{"compound": "ScBr3 adsorbed on Al/Sc-terminated Al3Sc(111) precovered with 5.2 C2H5 per nm²", "system": "1.16 nm² cell", "method": "rev-vdW-DF2", "longest Sc-Br bond length within the adsorbate [Å]": 2.48}